hexagonal Ta5N6 [P63/mcm], interstitial fluorine (F_i) diffusion, along the [001] axis of maximum diffusivity by r²SCAN+rVV10 + harmonic transition-state theory on rescaled r²SCAN geometries and vibrations (remark: not checked against measurements; the real crystal is probably full of vacancies, unlike this ideal one; one saddle of the network is mostly a move of host atoms, with an assumed prefactor; most of the impurity would be trapped at vacancies, so a measured diffusivity would be lower) → log₁₀ D (D in m²/s) at 100 °C -41.0, log₁₀ D (D in m²/s) at 400 °C -25.8, log₁₀ D (D in m²/s) at 800 °C -18.7, effective activation energy of diffusivity, −kB d(ln D)/d(1/T), at 400 °C 2.53 eV, log₁₀[D₀/(m² s⁻¹)] at 400 °C -6.9
tetragonal Ru2Al3 [I4/mmm], interstitial helium (He_i) diffusion, in the (001) plane, along the fastest axis by RPBE + harmonic transition-state theory on rescaled r²SCAN geometries and vibrations (remark: not checked against measurements; most of the impurity would be trapped at vacancies, so a measured diffusivity would be lower; reaching this path from the most stable site may cost more) → log₁₀ D (D in m²/s) at 100 °C -10.9, log₁₀ D (D in m²/s) at 400 °C -8.8, log₁₀ D (D in m²/s) at 800 °C -7.9, effective activation energy of diffusivity, −kB d(ln D)/d(1/T), at 400 °C 0.34 eV, log₁₀[D₀/(m² s⁻¹)] at 400 °C -6.3
TaSi2 [P6222], N migration by the interstitial mechanism, in the fastest direction, within the (001) plane by RPBE + harmonic transition-state theory on rescaled r²SCAN geometries and vibrations (remark: not checked against measurements; a lower path may have been missed) → log₁₀ D (D in m²/s) at 100 °C -16.2, log₁₀ D (D in m²/s) at 400 °C -11.9, log₁₀ D (D in m²/s) at 800 °C -9.9, effective activation energy of diffusivity, −kB d(ln D)/d(1/T), at 400 °C 0.73 eV, log₁₀[D₀/(m² s⁻¹)] at 400 °C -6.4
tetragonal WSi2 (tungsten silicide) [I4/mmm], interstitial fluorine (F_i) diffusion, direction of minimum diffusion coefficient: [001] by r²SCAN + harmonic transition-state theory (remark: not checked against measurements; most of the impurity would be trapped at vacancies, so a measured diffusivity would be lower) → log₁₀ D (D in m²/s) at 100 °C -14.9, log₁₀ D (D in m²/s) at 400 °C -11.0, log₁₀ D (D in m²/s) at 800 °C -9.4, effective activation energy of diffusivity, −kB d(ln D)/d(1/T), at 400 °C 0.62 eV, log₁₀[D₀/(m² s⁻¹)] at 400 °C -6.4
W2C [P-31m], O migration by the interstitial mechanism, in the slowest direction, along [001] by RPBE + harmonic transition-state theory on rescaled r²SCAN geometries and vibrations (remark: not checked against measurements; most of the impurity would be trapped at vacancies, so a measured diffusivity would be lower) → log₁₀ D (D in m²/s) at 100 °C -31.6, log₁₀ D (D in m²/s) at 400 °C -20.5, log₁₀ D (D in m²/s) at 800 °C -15.3, effective activation energy of diffusivity, −kB d(ln D)/d(1/T), at 400 °C 1.85 eV, log₁₀[D₀/(m² s⁻¹)] at 400 °C -6.6
one boron atom introduced into the amorphous TiN structure, without quantum tunnelling, averaged across cells by RPBE + harmonic transition-state theory on rescaled r²SCAN geometries and vibrations (remark: not checked against measurements; the glass itself settled at a site, which makes this unsure; a most stable site has a host atom moved to another place, and a lower one may have been missed; an unconverged hop may be higher; for H in metallic glasses such barriers are mostly above the measured ones; a learned potential made the glass; may be off by several orders of magnitude) → log10 diffusivity (m²/s, 25 °C) -46.0, log10 diffusivity (m²/s, 100 °C) -38.1, log10 diffusivity (m²/s, 400 °C) -24.2
tetragonal Ta (elemental tantalum) [P42/mnm], interstitial boron (B_i) diffusion, direction of minimum diffusion coefficient: [001] by r²SCAN + harmonic transition-state theory (remark: this method missed its lab check on diffusivities) → log₁₀ D (D in m²/s) at 100 °C -20.9, log₁₀ D (D in m²/s) at 400 °C -14.3, log₁₀ D (D in m²/s) at 800 °C -11.3, effective activation energy of diffusivity, −kB d(ln D)/d(1/T), at 400 °C 1.09 eV, log₁₀[D₀/(m² s⁻¹)] at 400 °C -6.1
cubic CoAl (cobalt monoaluminide) [Pm-3m], interstitial bromine (Br_i) diffusion by RPBE + harmonic transition-state theory on rescaled r²SCAN geometries and vibrations (remark: not checked against measurements; run without spin, though r2SCAN would give the crystal moments; the small cell strains the interstitial, raising its energy; the small cell strains the saddle, raising its energy; most of the impurity would be trapped at vacancies, so a measured diffusivity would be lower) → log₁₀ D (D in m²/s) at 100 °C -12.9, log₁₀ D (D in m²/s) at 400 °C -10.3, log₁₀ D (D in m²/s) at 800 °C -9.1, effective activation energy of diffusivity, −kB d(ln D)/d(1/T), at 400 °C 0.43 eV, log₁₀[D₀/(m² s⁻¹)] at 400 °C -7.1